Computed values

Crystal	Symmetry	Case	Method	Bader charge of the Ca atom in charge state -1 [e]
tetragonal GaAlSb2	P-4m2	Ga-site Ca (Ca_Ga), an ordered alloy	r2SCAN+rVV10	1.38